Calculated properties

DFT (r2SCAN) run on TaMo2 in Cmcm finished: theoretical energy gap = 0.00 eV